| compound | symmetry | theory | result |
|---|---|---|---|
| orthorhombic HfPtGe | Pnma | DFT-r2SCAN | ρ_calc 14.71 g/cm^3; formation energy with respect to competing phases 108 meV/atom; cohesive energy per atom 6.27 eV atom⁻¹; electronic DOS g(EF) 0.05 per eV per atom |
| monoclinic Ta2Te3 | C2/m | vdW-DF-cx | ρ_calc 9.65 g/cm^3; formation energy with respect to competing phases -10 meV/atom; electronic DOS g(EF) 0.47 per eV per atom |